Computed values

At the r2SCAN level, Fe3MnNb2 (space group P6_3/mmc) shows a reflectance (450 nm) of 57 %, a reflectance (550 nm) of 61 %, a reflectance (633 nm) of 63 % and a reflectance (650 nm) of 63 %.